Calculated properties

r2SCAN run on TaCo [Pm-3m] finished: volume = 14.5 Å³/atom